At the r²SCAN level, TlV3O9 [C2/c, no. 15] (window: 700 1400) shows a scattering efficiency of the strongest Raman line between 700 and 1400 cm⁻¹ of 312.7 10⁻⁹ per cm and steradian, a scattering efficiency of all the Raman lines between 700 and 1400 cm⁻¹, longitudinal ones aside of 867.7 10⁻⁹ per cm and steradian, a share of the strongest Raman line between 700 and 1400 cm⁻¹ in the spectrum's area of 14 % and a highest vibration at Γ, without the longitudinal shift of 1012 cm⁻¹.